At the vdW-DF-cx level, tetragonal SnHfC2O8 (I-4m2) (external pressure of 1.5 GPa) shows a hole mass (harmonic mean over directions) of 2.095 m_e.